According to optB86b-vdW, a bilayer of α-In2Se3-type In2S3 (fourfold side up) on α-In2Se3-type In2S3 (fourfold side down) in AbBcA AcBbA stacking (-2% in-plane biaxial strain, sites labeled bottom to top, uppercase for anions and lowercase for cations) (remark: not checked against measurements; a layer's own planes slip at some shifts, so it may keep its form only by symmetry) has an E − E(AbBcA BaCcB) of 89.82 meV per unit cell and an interlayer separation measured between the facing planes of atoms of 3.647 angstrom.